Computed values

At the r2SCAN level, FeNi2 in I41/amd shows a 400–700 nm absorption cross section per volume of a sphere in water in the small-particle limit of 12 μm²/μm³ and a 700–1350 nm absorption cross section per volume of a sphere in water in the small-particle limit of 4.6 μm²/μm³.

At the r2SCAN+rVV10 level, tetragonal BiY₂Sb in I4₁/amd, No. 141 shows a 400–700 nm absorption cross section per volume of a sphere in water in the small-particle limit of 12 μm²/μm³ and a 700–1350 nm absorption cross section per volume of a sphere in water in the small-particle limit of 4.2 μm²/μm³.